Calculations on chlorine substituted for silicon at the Σ11 (113)[1$\bar{1}$0] symmetrical tilt grain boundary in fluorite-structured CoSi$_2$ (one segregated atom for every 0.94 nm² of boundary) with GGA-PBEsol (remark: not checked against measurements) yield an E$_{seg}$ at the most stable segregation site, relative to a substitutional site in bulk CoSi$_2$ (negative if bound) of -0.91 eV.